TaNb2AsO10 (Pm), -3% strain along the [010] axis, no transverse cell relaxation
functional: hybrid DFT (HSE06)
theoretical direct band gap: 2.478 eV

scandium orthotantalate (ScTaO4) (C2/c)
functional: r2SCAN0
theoretical direct band gap: 6.640 eV

SrZnF4 (Cmc21), on the lattice of BaZnF4
functional: HSE06@PBE
theoretical direct band gap: 6.852 eV

WSSe, isolated sheet, uniaxially strained in-plane by +3%, normal to a shortest lattice vector
functional: DFT (LDA)
theoretical direct band gap: 1.557 eV

hafnium zirconate (HfZrO4) (I41/a)
functional: HSE06@PBE
theoretical direct band gap: 6.321 eV

lithium indium ditelluride (LiInTe2) (P-4m2)
functional: MS2
theoretical direct band gap: 1.271 eV
experiment: LiInTe2 (tetragonal, I-42d): band gap 1.5 eV (direct)

AlScO3 (P3m1)
functional: DFT (r2SCAN)
theoretical direct band gap: 4.332 eV

SnGe2Si2 (Cm), (001) biaxial strain, ε_∥ = +1.5%, ε_⊥ = 0
functional: HSE06@PBE
theoretical direct band gap: 0.979 eV

Cs2PtH6 (Fm-3m)
functional: vdW-DF
theoretical direct band gap: 4.140 eV

Mo2WS5Se (P3m1)
functional: PBE+D3(BJ)
theoretical direct band gap: 1.452 eV

rhombohedral barium titanium oxide
functional: PBE0
theoretical direct band gap: 4.870 eV
experiment: BaTiO3 (tetragonal, P4mm): smallest direct gap 3.05 eV (single crystal, 298 K, from k^2 extrapolation, optical absorption edge)

Zn2SnSiO6 (R3), +3% biaxial strain in the (0001) plane
functional: HSE06@PBE
theoretical direct band gap: 3.446 eV